First-principles data

formula	case	method	remark	quadrupole coupling eQVzz/h of ⁶⁹Ga [MHz]	net spin on the atom (in its Voronoi cell) [electrons]
α-GaN	defect pair of a Ca-for-Ga substitution and a Fe-for-Ga substitution, charge +1, spin 5/2, about Cs symmetry, nucleus: Ga with 4 N at 1.93 to 1.96 Å, 3.21 Å from the atom with the most spin, mean of 2 alike	r2SCAN on HSE06 geometries	the ground state is unsure	7.86	0.013